compound, symmetry, case, method, ionization potential [eV]
perovskite strontium hafnium sulfide, "Pnma, no. 62", "(010) face, outermost layer SrS, subsurface S, from the bulk band edges", DFT (r2SCAN), 4.44
monoclinic Ca5As4P4, "C2/m, no. 12", "(110) face, outermost layer half a plane of Ca, subsurface As, from the bulk band edges", hybrid DFT (HSE06), 3.80
rhombohedral Sc7BCl12, "R3, no. 146", "(21-31) face, outermost layer Cl, subsurface ScCl, from the bulk band edges", DFT (r2SCAN), 3.13
Sr2WO5, Pnma, "(001) surface, ending in Sr over O, from the bulk band edges", DFT (r2SCAN), 4.36